r2SCAN run on La5CoIn [P4/mmm] finished: zz component of the Co electric-field-gradient tensor in its principal axis system = -0.11 ×10²¹ V/m², asymmetry parameter of the electric field gradient at Co = 0.00, magnitude of the Co quadrupole coupling constant = 1.11 MHz, highest Co NQR frequency = 0.237 MHz, zz component of the In electric-field-gradient tensor in its principal axis system = -0.84 ×10²¹ V/m², asymmetry parameter of the electric field gradient at In = 0.00